{"compound": "NiCu5", "space_group": "Cmmm", "system": "(010) surface, 5.3 Å film", "method": "PBEsol", "density of states within about 0.2 eV of the Fermi level [states/eV per atom]": 0.358}
{"compound": "Ta2W", "space_group": "#69", "system": "(100)-oriented surface, 9.7 Å film", "method": "PBEsol", "density of states within about 0.2 eV of the Fermi level [states/eV per atom]": 1.200}
{"compound": "CoFe3Ni8", "space_group": "#47", "system": "aluminum incorporated on the nickel sublattice (site 2 of 5), 12.5% Al", "method": "PBEsol", "lattice constant a [Å]": 3.521, "lattice constant b [Å]": 3.568, "lattice constant c [Å]": 10.33, "mean distance from the doped site to its 12 nearest neighbours [Å]": 2.500, "change in volume per atom [%]": 2.312}
{"compound": "L12 Au3Cu", "system": "(111)-oriented surface, 4.6 Å film", "method": "PBE", "remark": "doubtful: it includes the strain energy of another functional's geometry", "surface energy [J/m²]": 0.72}
{"compound": "AlGa3O8Pb2", "space_group": "#1", "method": "SevenNet-l3i5 (machine-learned potential)", "shear modulus (Hill average) [GPa]": 30.78, "Young's modulus (Hill average) [GPa]": 78.39, "highest zone-centre vibration of the computed cell [cm⁻¹]": 784.8, "energy of mixing from PbGa2O4 and PbAl2O4 in the Ama2 structure [meV/atom]": 3.761, "Poisson's ratio (Hill average)": 0.273, "longitudinal speed of sound in a polycrystal [km/s]": 4.075}
{"compound": "Nb2CN", "space_group": "P-3m1", "system": "neutral N vacancy (site 2 of 2), 48-atom cell, from the pure elements", "method": "PET-OMAD-S (machine-learned potential)", "formation energy [eV]": 2.47}
{"compound": "ordered Hg0.5Zn0.5Se", "space_group": "#186", "method": "PET-OMAD-S (machine-learned potential)", "elastic constant C44 [GPa]": 18.37, "Poisson's ratio (Hill average)": 0.340, "longitudinal speed of sound in a polycrystal [km/s]": 3.432, "transverse speed of sound in a polycrystal [km/s]": 1.690, "elastic Debye temperature [K]": 192.1}
{"compound": "C3GeSi3Sn", "space_group": "#156", "system": "indium incorporated on the silicon sublattice (next to 3 C), 1 in 12", "method": "PBEsol", "remark": "doubtful", "substitution energy [eV]": -0.08}
{"compound": "AgCdLi2", "space_group": "#216", "system": "(110)-oriented surface, 11.4 Å film", "method": "PBEsol", "work function [eV]": 3.77}
{"compound": "tetragonal SrSnO3", "space_group": "I4/mcm", "method": "rSCAN", "mean electron effective mass [electron masses]": 0.30}
{"compound": "BaCuGaP2", "space_group": "#119", "system": "(100)-oriented surface, 7.9 Å film", "method": "vdW-DF-cx", "computed band gap [eV]": 0.25}
{"compound": "InAl5N6", "space_group": "Cm", "method": "PBEsol", "computed widest gap near the Fermi level [eV]": 2.603, "computed gap between filled and empty levels [eV]": 2.603}
{"compound": "Mo3S8Ta", "space_group": "#25", "system": "phosphorus incorporated on the sulfur sublattice (site 1 of 4), 1 in 16", "method": "GFN1-xTB (tight binding)", "density of states within about 0.4 eV of the Fermi level [states/eV per atom]": 0.301}
{"compound": "ordered Ge0.2Si0.8C", "space_group": "#156", "system": "neutral germanium on the silicon site (site 4 of 4), 40-atom cell, from the pure elements", "method": "MS2", "remark": "doubtful: it includes the strain energy of another functional's geometry", "formation energy [eV]": 1.14}
{"compound": "In6S2Se3Te", "system": "bismuth incorporated on the sulfur sublattice in a sheet, 1 in 6", "method": "PBEsol", "remark": "doubtful: the moment doesn't fit the electron count, so bands are partly filled on this k-mesh", "net spin moment of the cell [μB]": 0.500, "largest spin moment on one atom [μB]": 0.058}
{"compound": "GaIn3SSe3", "space_group": "#6", "system": "freestanding sheet, 1 layer", "method": "r2SCAN", "computed band gap [eV]": 2.13}
{"compound": "GaSe4V", "space_group": "#5", "method": "PBEsol", "volume [Å³ per atom]": 25.1}
{"compound": "zinc-blende gallium nitride", "system": "(110)-oriented surface, 11.0 Å film", "method": "PBE+D2", "remark": "doubtful: it includes the strain energy of another functional's geometry", "surface energy [J/m²]": 2.35}
{"compound": "Mg7N6Si", "space_group": "#72", "method": "BLYP", "remark": "doubtful: it includes the strain energy of another functional's geometry", "formation energy [eV per atom]": -1.07}
{"compound": "wurtzite boron nitride", "system": "(11-20)-oriented surface, 11.5 Å film", "method": "HSE06@PBE", "ionization potential [eV]": 7.58}
{"compound": "ordered In0.5Ga0.5N", "space_group": "#156", "system": "(11-20)-oriented surface, 10.1 Å film", "method": "RPBE", "ionization potential [eV]": 5.08}
{"compound": "MoSi6W2", "space_group": "#69", "method": "revPBE", "remark": "doubtful", "density of states within about 0.2 eV of the Fermi level [states/eV per atom]": 0.080}
{"compound": "14H-cadmium iodide", "system": "freestanding sheet, 2 layers", "method": "PBE+D3(BJ)", "mean distance to the nearest neighbour [Å]": 3.003, "height between the outermost atoms [Å]": 10.34, "mean spacing of the layers [Å]": 6.861}
{"compound": "ordered Ge0.625Si0.375", "space_group": "#160", "system": "manganese incorporated on the silicon sublattice (site 1 of 3), 1 in 12", "method": "PBE", "remark": "doubtful: the moment doesn't fit the electron count, so bands are partly filled on this k-mesh", "net spin moment of the cell [μB]": 3.15, "largest spin moment on one atom [μB]": 3.158}
{"compound": "HfO8Si2Sn", "space_group": "#119", "system": "boron incorporated on the silicon sublattice (site 1 of 2), 25% B", "method": "PBE", "lattice constant a [Å]": 6.624, "lattice constant c [Å]": 5.935, "mean distance from the doped site to its 4 nearest neighbours [Å]": 1.496, "change in volume per atom [%]": -1.861}
{"compound": "PbSnSSe", "space_group": "R3m", "system": "(11-20) surface, 4.2 Å film", "method": "PBEsol", "mean distance to the nearest neighbour [Å]": 2.667, "distance between the film's outermost nuclei [Å]": 2.096, "shortest distance between two atoms [Å]": 2.606}
{"compound": "C5MoSi4", "space_group": "#156", "method": "GFN1-xTB (tight binding)", "density of states within about 0.4 eV of the Fermi level [states/eV per atom]": 0.316}
{"compound": "TiHfCN", "space_group": "R-3m", "system": "neutral N-on-C antisite, 32-atom cell, from the pure elements", "method": "PET-OMAD-S (machine-learned potential)", "formation energy [eV]": -2.15}
{"compound": "ordered GaTe0.5Se0.5", "space_group": "#160", "system": "freestanding sheet, 3 layers", "method": "r2SCAN+D3(BJ)", "remark": "doubtful", "electron affinity [eV]": 3.66}
{"compound": "Cd2Mg2S2SeTe", "space_group": "#6", "method": "PW91", "remark": "doubtful: it includes the strain energy of another functional's geometry", "energy of mixing from Cd4S2TeSe and Mg4S2TeSe in the Pm structure [meV/atom]": 5.004}
{"compound": "Ta2NbC3", "space_group": "P-3m1", "system": "(10-10) surface, 5.4 Å film", "method": "PBE", "density of states within about 0.2 eV of the Fermi level [states/eV per atom]": 0.349}
{"compound": "MoP3TaW", "space_group": "#156", "system": "sulfur incorporated on the phosphorus sublattice (next to 3 Ta and 3 W), 1 in 12", "method": "r2SCAN+D3(BJ)+SOC", "remark": "doubtful: it includes the strain energy of another functional's geometry", "substitution energy [eV]": 0.40}